Simulation summary

Within r²SCAN, Sc4Rh7Sn6 in Im-3m, No. 229 is found to have an E_f of -0.79 eV/atom.

C6H4Br5Mo2S4 in R-3 was studied in r2SCAN+rVV10, where its 4p orbital population per Br atom (occupied states) equals 5.3 and its centroid of the occupied Br 4p PDOS (E_VBM = 0) equals -3.44 eV.

Within r²SCAN, Ca3In2Ge3 in Cmcm, No. 63 is found to have a 4p orbital population per Ge atom (occupied states) of 3.4 and a centre of gravity of the occupied Ge 4p states with respect to the Fermi energy of -2.51 eV.

TiCu2Au in Fm-3m, No. 225 was studied in r²SCAN, where its 11 component of the elastic stiffness tensor in Voigt notation equals 189 GPa, its 12 component of the elastic stiffness tensor in Voigt notation equals 160 GPa and its 44 component of the elastic stiffness tensor in Voigt notation equals 112 GPa.

MgS in P63mc was studied in r2SCAN with spin–orbit coupling, where its spin splitting of the valence band equals 0.00 meV and its conduction-band spin splitting equals 0.00 meV.

RbPdVS4 in I4/mcm, No. 140 was studied in r2SCAN+rVV10, where its E above hull equals 0.0 meV atom⁻¹, its crystal binding energy relative to isolated atoms equals 4.20 eV/atom and its volumetric mass density equals 3.17 g/cc.

Pt2TiAl in Pmmm, No. 47 was studied in r²SCAN, where its density of states at the Fermi level with spin-orbit coupling equals 0.39 per eV per atom and its atomization energy per atom with SOC equals 5.65 eV/atom.

BiRuO4 in P21/c, No. 14 was studied in r²SCAN, where its splitting between the top valence band and the next same-spin band equals 0.00 eV.

CeHCl5 in C2/c, No. 15 was studied in r2SCAN+rVV10, where its ⟨V_Bader⟩(Ce) equals 18.0 Å3, its ⟨V_Bader⟩(H) equals 2.6 Å3 and its ⟨V_Bader⟩(Cl) equals 32.4 Å3.

NaIrIn5 in P4/mmm, No. 123 was studied in r²SCAN, where its 5d orbital population per Ir atom (occupied states) equals 8.2, its centre of gravity of the occupied Ir 5d states with respect to the Fermi energy equals -2.55 eV, its 5s orbital population per In atom (occupied states) equals 1.2, its centre of gravity of the occupied In 5s states with respect to the Fermi energy equals -5.57 eV, its 5p orbital population per In atom (occupied states) equals 2.0 and its centre of gravity of the occupied In 5p states with respect to the Fermi energy equals -3.33 eV.

Ag2NiRhO4 in P2/m, No. 10 was studied in r2SCAN+U, where its ⟨V_Bader⟩(Ag) equals 18.2 Å3, its ⟨V_Bader⟩(Ni) equals 8.4 Å3, its ⟨V_Bader⟩(Rh) equals 11.0 Å3 and its ⟨V_Bader⟩(O) equals 10.6 Å3.

Within r2SCAN+rVV10, BaLu2Te4 in Pnma, No. 62 is found to have an E_f of -1.75 eV/atom.

Within r2SCAN+rVV10, C5H8Cl3MnNO in P21/c is found to have an E above hull of 130 meV atom⁻¹, a crystal binding energy relative to isolated atoms of 4.37 eV/atom and a volumetric mass density of 1.88 g/cc.

Within r2SCAN+rVV10, Ca2PbMgBr8 in P2/m, No. 10 is found to have a mh* along b of 0.61 m_0, a hole eff. mass (10° from [10−1]) of 0.68 m_0 and a hole eff. mass (14° from [101]) of 3.5 m_0.

Cs2MnSiO4 in Cmc21, No. 36 was studied in r2SCAN+U shifted to the HSE06 gap, where its long-wavelength limit of the optical refractive index n∞ equals 1.70, its high-frequency relative permittivity equals 2.88, its 589 nm refractive index equals 1.72, its Δn (long-wavelength limit) equals 0.010, its birefringence (λ = 589 nm) equals 0.010 and its Abbe coefficient equals 45.

Sb2Po2Se in R-3m, No. 166 was studied in r2SCAN+rVV10, where its Sb 5s PDOS at EF (states/eV/Sb atom) equals 0.00, its Sb 5p PDOS at EF (states/eV/Sb atom) equals 0.001, its Po 6p PDOS at EF (states/eV/Po atom) equals 0.001 and its Se 4p PDOS at EF (states/eV/Se atom) equals 0.001.